DFT results

According to r²SCAN+U, CrBeHgF4 [P4/n, no. 85] has a crystal density of 4.74 g/cm³ and a decomposition energy (negative if stable) of 51 meV/atom. At the DFT-PBE level, cubic antiperovskite Ca3GeO shows a crystal density of 3.27 g/cm³, a decomposition energy (negative if stable) of -12 meV/atom, a cohesion energy of 4.08 eV atom⁻¹ and a Fermi-level density of states of 0.00 per eV per atom. According to r²SCAN+U, tetragonal spinel Mn2CuO4 has a crystal density of 5.34 g/cm³, a decomposition energy (negative if stable) of 25 meV/atom and a Fermi-level density of states of 0.31 per eV per atom. When Mn2CuO4 (Fd-3m) is measured, the density is 5.01 g/cm³. According to DFT-r2SCAN, OsZnBa2O6 [Fm-3m, no. 225] has a crystal density of 7.85 g/cm³, a decomposition energy (negative if stable) of -15 meV/atom, a cohesion energy of 5.22 eV atom⁻¹ and a Fermi-level density of states of 0.54 per eV per atom.